Calculated properties

| crystal | system | method | remark | log₁₀ of the first-order rate constant for barrier crossing at 400 °C, in s⁻¹ | log₁₀ of the first-order rate constant for barrier crossing at 550 °C, in s⁻¹ | log₁₀ of the first-order rate constant for barrier crossing at 700 °C, in s⁻¹ |
|---|---|---|---|---|---|---|
| otherwise clean InP(111)A (2×2) | reaction CH3* + H* → CH4(g) (recombinative desorption) at two bonded surface atoms (In-CH3 and P-H), periodic surface cell, 1.80 nm² | transition-state theory on rev-vdW-DF2//r2SCAN+rVV10 | r2SCAN+rVV10 missed its lab check on barriers; a higher saddle may lie on the way | 1.6 | 3.7 | 5.2 |